Simulation summary

Calculations on an O atom (bonded to 1 Ga and 2 Zn; 3.19 Å from the defect) at an O vacancy holding two H (charge +2; as one H on metal and a hydroxyl; the missing O was bonded to 1 Ga and 3 Zn; nearest metals Ga at 1.7 Å, Zn at 2.1 Å, Zn at 2.3 Å, Zn at 2.9 Å and Ga at 3.4 Å) in amorphous Ga-Zn oxide (Ga:Zn = 1:2) with LAK on r2SCAN geometries (remark: such values missed their lab check; a learned potential made the glass) yield a ¹⁷O quadrupole coupling constant (C_Q) of 5.91 MHz.